Calculations on a magnesium substitutional (site 1 of 2) in germanium-III (1 out of 48) with SevenNet-l3i5 (machine-learned potential) yield a substitutional energy of 0.3 eV. Calculations on indium on the zinc site (site 1 of 5) in CdSSe5Zn5 (P3m1) (1 out of 15) with r2SCAN+rVV10 yield a substitutional energy of 1.5 eV. With DFT-LDA, we obtain for phosphorus on the indium site in thortveitite-type indium germanate (C2/m) (1 out of 6) (remark: doubtful: it includes the strain energy of another functional's geometry) a substitutional energy of 2.3 eV. Calculations on arsenic on the phosphorus site in La8NP3S3 (R-3m) (1 out of 6) with GGA-PBEsol yield a substitutional energy of 0.2 eV. Calculations on bromine on the sulfur site (next to 2 Sn and 1 Ti) in S8Sn2TiZr (P2/m) (1 out of 16) with rVV10 yield a substitutional energy of -0.9 eV. Calculations on Sn substituting for In (site 2 of 2) in Gd3InO6 (R-3) (1 in 4) with GGA-PBEsol yield a substitutional energy of 1.1 eV. With TM, we obtain for platinum on the copper site in orthorhombic copper germanate (1 out of 6) (remark: not the ground state; doubtful: it includes the strain energy of another functional's geometry) a substitutional energy of 1.3 eV. Calculations on tellurium on the molybdenum site (site 2 of 2) in Mo2O9Zn3 (P21/m) (1 out of 4) with HSE06 hybrid DFT (remark: doubtful: it includes the strain energy of another functional's geometry) yield a substitutional energy of 5.1 eV. Calculations on carbon on the germanium site (site 7 of 7) in Ge7Si6Sn (Cm) (1 out of 21) with r2SCAN meta-GGA yield a substitutional energy of 1.4 eV. With r2SCAN meta-GGA, we obtain for zirconium on the tantalum site in Mo3Ta (P4/nmm) (1 out of 8) a substitutional energy of 0.5 eV. With HSE06 hybrid DFT, we obtain for tin on the indium site in InS2Y4 (P21/m) (1 out of 4) a substitutional energy of -0.5 eV. With WC, we obtain for arsenic on the tin site in SnTe3 (P4/mmm) (1 out of 8) (remark: doubtful: it includes the strain energy of another functional's geometry) a substitutional energy of 1.1 eV. Calculations on lanthanum on the tantalum site in A15 SnTa3 (1 out of 24) with PET-MAD-S 1.6 (machine-learned potential) yield a substitutional energy of 1.9 eV. With r2SCAN+SOC, we obtain for germanium on the antimony site in AsSbSe2Y4 (P2/m) (1 out of 4) (remark: doubtful: it includes the strain energy of another functional's geometry) a substitutional energy of 0.0 eV. Calculations on silicon on the phosphorus site in Ge2P2Sr (R-3m) (1 out of 14) with HSE06 hybrid DFT (remark: doubtful: it includes the strain energy of another functional's geometry) yield a substitutional energy of 1.0 eV. With SevenNet-l3i5 (machine-learned potential), we obtain for mercury on the gallium site in gallium(II) sulfide (R-3m) (1 out of 14) (remark: doubtful: it includes the strain energy of another functional's geometry) a substitutional energy of 1.7 eV. Calculations on manganese on the cobalt site in cobalt distannide (I4/mcm) (1 out of 8) with r2SCAN meta-GGA (remark: doubtful) yield a substitutional energy of -0.4 eV. With r2SCAN meta-GGA, we obtain for bromine on the tellurium site (12-fold site) in Pd20Te7 (R-3) (1 out of 14) (remark: doubtful: it includes the strain energy of another functional's geometry) a substitutional energy of 1.5 eV. Calculations on silicon on the gallium site in Au2Ga2Sn (P63/mmc) (1 out of 12) with GGA-PBEsol yield a substitutional energy of 0.5 eV. Calculations on Ge substituting for Sn in HfSnPtS6 (P3m1) (1 in 4) with rVV10 yield a substitutional energy of 0.7 eV. Calculations on bromine on the iodine site in Cs2I6Th (P-3m1) (1 out of 18) with MACE-MPA-0 (machine-learned potential) yield a substitutional energy of -0.6 eV. With PET-OMat-S (machine-learned potential), we obtain for tellurium on the antimony site in Al3AsPSb (P3m1) (ε_biaxial = +2.4%, strain plane (0001) in the ordered-cell basis, doping level 1/4) a substitutional energy of -0.3 eV. Calculations on lead on the magnesium site (12-fold site) in magnesium silicide (Pnma) (1 out of 16) with rev-vdW-DF2 (remark: doubtful: it includes the strain energy of another functional's geometry) yield a substitutional energy of 1.3 eV. Calculations on germanium on the antimony site (9-fold site) in Pd2Sb (Cc) (1 out of 12) with GGA-PBEsol yield a substitutional energy of -0.1 eV.